Q: What does r2SCAN give for diffusion of the As interstitial or interstitialcy along the Σ19 (331)[1-10] symmetric tilt grain boundary in diamond-cubic Si (charge 0) (remark: not checked against measurements)?
A: The migration barrier (along [1-10]) is 0.69 eV.

Q: What does harmonic transition-state theory on rev-vdW-DF2 give for the reaction Sc(MeCp)2* → Sc(cyclo[C(CH2)CHCHCHCH])(MeCp)* + H* on Al/Sc-terminated Al3Sc(111) (remark: this method missed its lab check on barriers)?
A: The log10 of the forward rate constant in s⁻¹ (200 °C) is 1.8, the log10 of the forward rate constant in s⁻¹ (300 °C) is 3.8, the log10 of the forward rate constant in s⁻¹ (400 °C) is 5.2 and the log10 of the backward rate constant in s⁻¹ (300 °C, per site at unit coverages) is 3.9.

Task: estimate the r²SCAN ΔSCF result for Li on In's site in bixbyite In2O3 [Ia-3] (charge 0, on the In site with 6 O at 2.13 to 2.23 Å, atom: In with 5 O at 2.09 to 2.21 Å, 3.4 Å from the defect) (remark: such values missed their lab check, which had only other elements).
Answer: core-level In 3d binding-energy shift (relative to the same site in the perfect crystal) 0.13 eV, core-level In 3d binding-energy shift (relative to the mean over In's sites in the perfect crystal) 0.15 eV, initial-state part of the In 3d shift (relative to the same site in the perfect crystal) 0.17 eV and final-state (screening) part of the In 3d shift (relative to the same site in the perfect crystal) -0.04 eV

Task: estimate the LAK on r²SCAN geometries result for an O atom (bonded to 3 In and 1 Zn; 2.72 Å from the defect) at interstitial H (charge -1; as a hydroxyl; nearest metals Zn at 2.4 Å, Zn at 2.5 Å, In at 2.6 Å, In at 2.6 Å and In at 3.1 Å) in a-In–Ga–Zn–O with cation ratio In:Ga:Zn = 5:1:6 (remark: such values missed their lab check; a learned potential made the glass; it may ionize in a larger cell; metals trap two of the electrons, and in HSE06 such forms are almost never as stable as charge +1; includes a lasting rearrangement of the glass).
Answer: quadrupole coupling C_Q of ¹⁷O 2.34 MHz

Task: estimate the r2SCAN result for a Li substitutional in hcp ruthenium metal (remark: the same calculation in PBEsol missed its lab check).
Answer: relaxation volume -1.2 Å³, slope of the formation energy with tensile biaxial strain in the (001) plane 61 meV/% and slope of the formation energy with tensile strain under uniaxial stress along [100] 22 meV/%

Task: estimate the rev-vdW-DF2 result for the band of the Al-N stretch of NH2 bonded to Al (mixed with the motion of the slab's own bonds; the lower in wavenumber of 2 such; 2 modes per cell) at the reacting site before the step N-H* + Hf(NMe2)4 → N-Hf(NMe2)3* + HNMe2 on (10-10) face of AlN whose topmost Al atoms each carry one NH<sub>2</sub> and whose topmost N atoms each carry one H (simulation cell of 0.9 nm²).
Answer: mean length of the stretching bonds 1.844 Å

Q: What does r²SCAN+rVV10 give for a loss peak (mostly the O-H stretch of OH bonded to Hf) in the infrared difference spectrum (after less before, reacting groups only, field normal to the surface, 20 cm-1 line width) of the step O-H* + HfCl4 → O-HfCl3* + HCl on hydroxyl-terminated monoclinic HfO<sub>2</sub>(-111) with 2.3 terminal and 2.3 bridged OH per nm² (simulation cell of 1.3 nm²) (remark: such values missed their lab check in r2SCAN+rVV10; the product may have lower forms)?
A: The harmonic wavenumber is 3811 cm-1.

Task: estimate the ωB97M-V//ωB97X-D3(BJ) result for the gas-phase dissociation Ti(CF3)(OMe)3⁻ → Ti(OMe)3 + CF3⁻ (remark: not checked against measurements).
Answer: dissociation energy at 0 K 1.96 eV

Task: estimate the HSE06 ΔSCF on r²SCAN geometries result for Cl on O's site next to interstitial F in monoclinic ZrO2 [P21/c] (charge +2, on the O site with 3 Zr at 2.05 to 2.16 Å, atom: Cl with 2 O at 1.78 to 2.05 Å and 5 Zr at 2.47 to 3.23 Å, part of the defect) (remark: such values missed their lab check, which had only other elements).
Answer: core-level Cl 2p binding-energy shift (relative to Cl on O's site at charge +1) 2.06 eV

Task: estimate the transition-state theory on optB88-vdW//r²SCAN+rVV10 (no better than guessing on published processes) result for the initial uptake of tricarbonyl(trimethylenemethane)ruthenium after the inhibitor butanal (100 Pa; a layer with a one-molecule gap in each cell wherever it stays) on clean Mo(110) surface versus an a-SiO<sub>2</sub> surface with 4.1 OH groups per nm² (precursor pressure of 10 Pa) (remark: r2SCAN+rVV10 missed its lab check on sticking probabilities; first steps on ideal surfaces, not a film's selectivity; one patch of a glass that a learned potential made; the limits are for a further step that takes 1 s or no time; the reference surface relaxed to a lower form; the slab has a lower form; this approach missed its lab check on selectivity; uptake on Mo(110) is rough).
Answer: lower limit of log10 of the uptake rate on Mo(110) over that on SiO2 (250 °C) -16.1, lower limit of log10 of the uptake rate on Mo(110) over that on SiO2 (350 °C) -13.7, upper limit of log10 of the uptake rate on Mo(110) over that on SiO2 (250 °C) -13.9 and upper limit of log10 of the uptake rate on Mo(110) over that on SiO2 (350 °C) -9.8

Task: estimate the PBEsol on HSE06 geometries result for a Si vacancy defect adjacent to a N vacancy defect in β-trisilicon tetranitride [P6<sub>3</sub>/m] (charge 0, spin 1/2, on the N site with 3 Si at a mean 1.73 Å, about Cs symmetry, nucleus: Si with 4 N at 1.71 to 1.75 Å, 1.71 Å from the atom with the most spin, mean of 2 alike).
Answer: net spin on the atom (in its Voronoi cell) 0.005 electrons

Q: What does DD-RSH-CAM give for a Li substitutional in diamond (carbon)?
A: The transition level above valence band (-2/-3) is 4.50 eV and the transition level below conduction band (-2/-3) is 1.06 eV.

Task: estimate the r2SCAN result for H at an interstitial site adjacent to substitutional F on the O site in low quartz (silicon dioxide) (charge 0, atom: O with 2 Si at 1.59 to 1.60 Å, 2.4 Å from the defect).
Answer: Bader charge of O (ground state) -1.62 e and change in the Bader charge of O (from the perfect crystal) 0.00 e

Q: What does harmonic transition-state theory on r²SCAN+rVV10//rev-vdW-DF2 give for CH<sub>3</sub>CH<sub>2</sub>CH<sub>2</sub>* → CH<sub>3</sub>CH<sub>2</sub>CH* + H* on the N-terminated ε-TaN(10-11) surface (remark: the same calculation in rev-vdW-DF2 missed its lab check on barriers)?
A: The log10 of the forward rate constant in s⁻¹ (200 °C) is 5.2, the log10 of the forward rate constant in s⁻¹ (300 °C) is 6.6, the log10 of the forward rate constant in s⁻¹ (400 °C) is 7.6 and the log10 of the backward rate constant in s⁻¹ (300 °C, per site at unit coverages) is 0.6.

Q: What does LAK on r²SCAN geometries give for an O atom (bonded to 1 In, 2 Ga and 1 Zn at 1.83 to 2.30 Å) in a-In–Ga–Zn–O with cation ratio In:Ga:Zn = 2:1:3 (sample 1, generated by quenching, no defect introduced) (remark: such values missed their lab check; a learned potential made the glass)?
A: The quadrupole coupling C_Q of ¹⁷O is 3.48 MHz.

Task: estimate the B2GP-PLYP-D3(BJ)//ωB97X-D3(BJ) result for gaseous WF3(NH2) (name: amidotrifluorotungsten) (remark: not checked against measurements; spin-contaminated).
Answer: vertical ionization energy 9.12 eV

Task: estimate the ωB97M-V//ωB97X-D3(BJ) result for gaseous HfMeCl (name: chloro(methyl)hafnium).
Answer: Hf 6s share of the orbital emptied by vertical ionization 54 %, Hf 5d share of the orbital emptied by vertical ionization 37 %, share of the orbital emptied by vertical ionization that lies outside the free atoms' occupied shells 6 % and root-mean-square radius of the orbital emptied by vertical ionization 1.8 Å

Task: estimate the r²SCAN+rVV10 result for HCl/MgO(100) (8.5 molecules nm⁻² adsorbed on the clean surface) (cell area 1.41 nm²) (remark: a rebuilt layer, which a real surface needn't reach).
Answer: mean Bader charge (added Cl bonded to 2 Mg, with at least one of those over 0.6 Å above it) -0.86 e and mean Cl-Mg bond length (added Cl bonded to 2 Mg, with at least one of those over 0.6 Å above it) 2.428 Å

Task: estimate the r²SCAN+rVV10 result for the reaction H* + H* → H2(g) (recombinative desorption) at two bonded surface atoms (Ga-H and N-H) on otherwise clean GaN(10-10) at ε<sub>∥</sub> = +3.0% (surface supercell of 1.40 nm²) (remark: not checked against measurements).
Answer: reaction energy (to the separated products) 1.88 eV, reaction energy (to the adsorbed products, before desorption) 1.73 eV and desorption energy of the gaseous product 0.14 eV

Task: estimate the ωB97M-V//ωB97X-D3(BJ) result for gaseous MoCl(OiPr) (name: chloro(isopropoxo)molybdenum) (remark: not checked against measurements).
Answer: adiabatic ionization energy 7.25 eV

Task: estimate the r²SCAN+rVV10 result for wurtzite AlN with Zn on 6.25% of the cation sites and W on 2.08% of the cation sites (stress-free, one quasi-random Al44Zn3WN48 cell).
Answer: volume per cation site 21.08 Å³, c/a ratio 1.599 and mean internal parameter u 0.3825

Task: estimate the scalar-relativistic r²SCAN result for an isolated system of one neutral yttrium atom and one neutral barium atom (lowest electronic state found, unrestricted calculation).
Answer: expectation value of S² (0.35 Å apart) 0.76, expectation value of S² (0.4 Å apart) 0.75, expectation value of S² (0.45 Å apart) 0.75, expectation value of S² (0.5 Å apart) 8.76, expectation value of S² (0.6 Å apart) 0.76 and expectation value of S² (0.7 Å apart) 3.76

Task: estimate the transition-state theory on rev-vdW-DF2//r²SCAN+rVV10 result for the reaction C4H10O3P* + H2O → BuPO3H2 + OH* at a full inhibitor layer of butylphosphonic acid (bound by BuPO3H2 + OH* → PC4H10O3* + H2O; 4.7 per nm²) on amorphous Ta2O5 with 4.7 OH per nm² (1.27 nm² cell, gas at 10 Pa) (remark: r2SCAN+rVV10 missed its lab check on layers' densities and losses; a higher saddle may lie on the way; no saddle was found; one patch of a glass that a learned potential made; the barrier from the intact adsorbed state is unknown; the reference surface relaxed to a lower form; the slab has a lower form).
Answer: log10 of the reaction probability per collision (250 °C) -6.7

Task: estimate the optB88-vdW//r²SCAN+rVV10 result for the reaction MoO2Cl2 → MoOCl2* + O* at a full inhibitor layer of acetylacetone (enol) (bound by Hacac → C5H7O2* + ½ H2; 2.7 per nm²) on clean (110) facet of W (supercell area of 1.48 nm²) (remark: not checked against measurements).
Answer: reaction energy (from the separated reactants to the adsorbed products) -2.59 eV

Q: What does PBE0-D3(BJ)//ωB97X-D3(BJ) give for e + ZrHCl<sub>3</sub> → Cl + ZrHCl<sub>2</sub>+ + 2e (dissociative ionization, gas phase) (remark: not checked against measurements)?
A: The thermochemical threshold energy at 0 K is 12.66 eV.

Q: What does B2GP-PLYP-D3(BJ)//ωB97X-D3(BJ) give for electron-attachment-induced OH loss from gas-phase WF<sub>3</sub>(OH) giving WF<sub>3</sub>⁻ (remark: not checked against measurements)?
A: The thermochemical threshold energy at 0 K is 3.40 eV.

Q: What does r2SCAN give for an O atom (bonded to 3 In; 3.35 Å from the defect) at an O vacancy (charge 0; the missing O was bonded to 4 In; nearest metals In at 2.1 Å, In at 2.2 Å, In at 2.6 Å, In at 2.7 Å and Zn at 3.3 Å) in amorphous indium-zinc oxide (5:1 In:Zn) (remark: such values missed their lab check; a learned potential made the glass; the structure isn't a minimum in HSE06)?
A: The quadrupole coupling C_Q of ¹⁷O is 4.05 MHz and the field-gradient asymmetry η is 0.17.

Q: What does LC-ωPBE-D3(BJ)/SMD//B3LYP-D4 give for the wet-etch step in which H<sub>3</sub>PO<sub>4</sub> in water breaks the Y-O bond of the Y<sub>2</sub>O<sub>3</sub> cluster model Y(OH)F(H<sub>2</sub>O)-OY(OH)<sub>2</sub>(H<sub>2</sub>O) (3 extra explicit H2O, [etchant] = 1 M, incoming ligand coordinates to the metal first) (remark: this method missed its lab check; the vibrations don't confirm a saddle; includes the metal's uptake of water; the metal may hold too few waters; forms with a further bridge, which can be much lower, were left out)?
A: The Gibbs energy of the fourth transition state relative to the separated reactants (Y-O breaks, 25 °C) is -135.4 kJ/mol.

Q: What does r²SCAN+rVV10//rev-vdW-DF2 give for RhO(MeCp) adsorbed on Rh(111) (remark: the same calculation in rev-vdW-DF2 missed its lab check; the slab's lower magnetic state isn't used)?
A: The formation energy (against Rh(s), CH4(g), H2O(g) and H2(g)) is 6.47 eV.

Q: What does DD-RSH-CAM give for substitutional La on the Y site in YAG (yttrium aluminum garnet) [Ia-3d] (remark: this charge state isn't settled)?
A: The distance from the La atom to its nearest neighbour, O (charge +2) is 2.37 Å, the displacement of the La atom from the lattice site (charge +2) is 0.24 Å, the distance from the La atom to its nearest neighbour, O (charge +1) is 2.32 Å, the displacement of the La atom from the lattice site (charge +1) is 0.04 Å, the distance from the La atom to its nearest neighbour, O (charge 0) is 2.39 Å and the displacement of the La atom from the lattice site (charge 0) is 0.00 Å.

Q: What does PBE0-D3(BJ) give for the gas-phase reaction AsCl3 + NH3 → AsCl2(NH2) + HCl (remark: not checked against measurements)?
A: The reaction enthalpy at 298 K is 36.3 kJ/mol and the reaction entropy at 298 K and 1 bar is 9 J/(mol K).

Q: What does r²SCAN+rVV10 give for one CO2 molecule in amorphous Si<sub>4</sub>O<sub>5</sub>N<sub>2</sub> network (static structure, most stable location in one simulation box, center-to-nearest-atom distance in undisturbed glass: 2.55 Å, shortest contact: C···O 2.62 Å) (remark: a learned potential made the glass; for the intact gas, which may also react with the glass)?
A: The Bader charge of the molecule is -0.04 e, the longest bond length in the molecule is 1.167 Å, the largest displacement of an atom of the glass is 0.08 Å and the strain energy of the glass is 0.08 eV.